Compound; System; Theory; Remark; Cl-Zr separation at the saddle point (bond formed in the reaction) [Å]; Si-F separation at the saddle point (bond formed in the reaction) [Å]; Silicon-chlorine distance in the transition-state geometry, for the bond that breaks [Å]; Fluorine-zirconium distance in the transition-state geometry, for the bond that breaks [Å]; ω_imag at the TS, lower bound on its absolute value [1/cm]
glassy ZrF4; ligand transfer F* + SiCl2(CH3)2 → Cl* + SiFCl(CH3)2, which hands Cl to a top Zr atom (originally bonded to 6 F), A = 1.39 nm² per surface cell; r2SCAN+rVV10; one site of one small amorphous model; 2.47; 1.88; 2.59; 2.09; 130